Crystal, Theory, Result
rhombohedral Ga₂O₃(0001)/trigonal GaPO₄(0001) heterojunction, r2SCAN+rVV10 with HSE06 band edges, valence band offset E_v(Ga₂O₃) − E_v(GaPO₄) 0.79 eV; conduction band offset E_c(Ga₂O₃) − E_c(GaPO₄) -1.29 eV
AlGaN₂(0001)–VAu₂ interface, r²SCAN, specific interface energy γ_i 1.01 J/m2